Computed values

| crystal | space group | case | functional | remark | result |
|---|---|---|---|---|---|
| trigonal Ga5InAs3Sb3 | P3m1 | +0.8% isotropic strain within the (0001) plane | PET-MAD-S 1.6 (machine-learned potential) | - | energy relative to the unstrained cell 1.295 meV/atom; mean in-plane stress, positive in tension 0.956 GPa |
| monoclinic Ga2Na2O2SSe | Pm | biaxially strained by +2% in the (001) plane, cell otherwise fixed | DFT (PBEsol) | - | energy relative to the unstrained cell 5.127 meV/atom; mean in-plane stress, positive in tension 2.070 GPa |
| monoclinic BaAuNaTeSe | P2 | -2.4% uniaxial deformation along [010] | DFT (PBEsol) | - | energy relative to the unstrained cell 1.110 meV/atom; uniaxial stress, positive in tension -0.465 GPa |
| rhombohedral ordered Mg0.25Cd0.75S0.25Se0.75 | R3m | +1% isotropic strain within the (0001) plane | DFT (PBEsol) | - | energy relative to the unstrained cell 1.453 meV/atom; mean in-plane stress, positive in tension 0.866 GPa |
| orthorhombic ordered Hg0.25Mg0.75Te | Amm2 | +2% uniaxial deformation along [001] | DFT (PBEsol) | - | energy relative to the unstrained cell 0.865 meV/atom; uniaxial stress, positive in tension 0.426 GPa |
| hexagonal Ti | P6/mmm | +1.5% uniaxial deformation along [0001] | PET-MAD-S 1.6 (machine-learned potential) | - | energy relative to the unstrained cell 2.647 meV/atom; uniaxial stress, positive in tension 3.214 GPa |
| rhombohedral Al4Pt2Ru | R-3m | +2% uniaxial deformation along [0001] | PET-OMAD-S (machine-learned potential) | - | energy relative to the unstrained cell 4.111 meV/atom; uniaxial stress, positive in tension 4.270 GPa |
| IrN2 | P21/c | +1.2% biaxial strain in the (010) plane | CHGNet 0.3.0 (machine-learned potential) | doubtful | energy relative to the unstrained cell 4.050 meV/atom; mean in-plane stress, positive in tension 6.515 GPa |
| CaAg2Ge2 | I4/mmm | -1% uniaxial strain along [110] | PET-MAD-S 1.6 (machine-learned potential) | - | energy relative to the unstrained cell 0.402 meV/atom; uniaxial stress, positive in tension -0.643 GPa |
| monoclinic CuAuRb2Se2 | C2/m | +1% uniaxial deformation along [100] | PET-MAD-S 1.6 (machine-learned potential) | - | energy relative to the unstrained cell 0.303 meV/atom; uniaxial stress, positive in tension 0.282 GPa |
| GaAl2N3 | I-4m2 | -3% biaxial strain in the (001) plane | PET-OMat-S+D3(BJ) (machine-learned potential) | - | energy relative to the unstrained cell 18.36 meV/atom; mean in-plane stress, positive in tension -9.434 GPa |
| monoclinic Ga4SiO8 | C2/m | biaxially strained by +4.5% in the (001) plane, cell otherwise fixed | DFT (PBEsol) | - | energy relative to the unstrained cell 51.62 meV/atom; mean in-plane stress, positive in tension 15.93 GPa |
| orthorhombic GeSi5 | Imm2 | +3% uniaxial deformation along [001] | Tersoff (force field) | - | energy relative to the unstrained cell 5.518 meV/atom; uniaxial stress, positive in tension 2.925 GPa |
| LiI | P-3m1 | -1% uniaxial strain along [1-100] | rev-vdW-DF2 | - | energy relative to the unstrained cell 0.127 meV/atom; uniaxial stress, positive in tension -0.123 GPa |
| tetragonal BiCdCs | P4/nmm | +1.8% shear, axes [100] and [001] | SevenNet-0 (machine-learned potential) | doubtful: it relaxed to a cell whose proportions differ from the given one's by over 8% | energy relative to the unstrained cell 0.093 meV/atom; shear stress 0.074 GPa |
| Cu2ZnSnS4 | I-4 | -4.5% uniaxial strain along [001] | DFT (PBEsol) | - | energy relative to the unstrained cell 6.252 meV/atom; uniaxial stress, positive in tension -2.168 GPa |